Calculated properties

| Crystal | Space group | Case | Functional | Remark | Specific surface energy [J/m2] |
|---|---|---|---|---|---|
| RhNiCu2 | No. 12 | (0 1 0) face, 5.1 Å film | r²SCAN | doubtful | 2.2 |
| TiMo2RuN4 | No. 164 | (11-20) face, 5.7 Å film | PBEsol | - | 2.3 |
| Mg5In2Ga | No. 139 | (1 0 0) face, 8.9 Å film | optB88-vdW | doubtful: it includes the strain energy of another functional's geometry | 0.7 |
| Ca4AuAgN2 | No. 38 | (0 1 0) face, 7.0 Å film | r²SCAN+D3(BJ)-ATM | - | 1.3 |
| La5RuTe4 | No. 87 | (0 0 1) face, 9.6 Å film | r²SCAN+SOC | doubtful: it includes the strain energy of another functional's geometry | 0.5 |
| Ni7GaP2 | I4/mmm | (100) surface, 3.6 Å film | WC | doubtful: it includes the strain energy of another functional's geometry | 2.2 |
| orthorhombic nickel germanide | No. 62 | (0 1 0) face, 3.4 Å film | r²SCAN+rVV10 | doubtful: it includes the strain energy of another functional's geometry | 1.6 |
| lutetia (Lu2O3) | No. 167 | (0001) face, 7.4 Å film | r²SCAN | - | 1.7 |
| LaYAuZn | No. 99 | (1 1 0) face, 5.1 Å film | r²SCAN | - | 1.0 |
| Co2PtNi3 | No. 38 | (0 1 0) face, 3.9 Å film | PBEsol+SOC | doubtful: the cell's symmetry or starting geometry may have kept it from a lower structure | 2.6 |
| YHf4Co5 | P4/mmm | (101) surface, 9.2 Å film | PBEsol | - | 2.3 |
| Pt5NiGeSi2 | No. 119 | (1 0 0) face, 3.9 Å film | PET-OMat-S (machine-learned potential) | - | 1.2 |
| ordered Cs0.5Rb0.5HCl2 | No. 97 | (1 0 0) face, 7.2 Å film | PET-MAD-S 1.6 (machine-learned potential) | - | 0.1 |
| InAl3AsSb3 | Cm | (010) surface, 6.5 Å film | r²SCAN | - | 0.6 |
| AlB2-type tantalum diboride | - | (11-20) face, 4.6 Å film | BLYP | doubtful: it includes the strain energy of another functional's geometry | 1.7 |
| AgZn4 | No. 12 | (1 0 0) face, 11.8 Å film | MACE-MPA-0 (machine-learned potential) | - | 0.7 |
| Sc2CoSiGe | No. 12 | (0 0 1) face, 8.3 Å film | GAM | doubtful: it includes the strain energy of another functional's geometry | 1.4 |
| Na2HgSnSe4 | No. 82 | (1 0 0) face, 10.1 Å film | PBEsol | - | 0.2 |
| YTaN2 | No. 194 | (11-20) face, 6.3 Å film | PET-MAD-S 1.6 (machine-learned potential) | - | 2.4 |
| Pd3AsSe | No. 12 | (0 0 1) face, 19.2 Å film | HSE06 | doubtful: it includes the strain energy of another functional's geometry | 0.5 |
| HgTl4S2 | P-1 | (100) surface, 11.6 Å film | HSE06 | - | 0.1 |
| Fe3C-type Pt3Si | - | (0 0 1) face, 5.5 Å film | PET-OMAD-S (machine-learned potential) | - | 1.9 |
| CoSn4 | Ccce | (010) surface, 11.5 Å film | vdW-DF3-opt1 | doubtful: it includes the strain energy of another functional's geometry | 0.7 |
| Y3AsS2 | No. 164 | (10-10) face, 6.8 Å film | r²SCAN+rVV10 | - | 1.4 |